Calculated properties

Crystal; Symmetry; Case; Method; Remark; Formation enthalpy [eV]
LaIrSb; P31m, trigonal; neutral Sb vacancy, 27-atom simulation cell, with respect to the elemental phases; OFR2; doubtful: it includes the strain energy of another functional's geometry; 1.52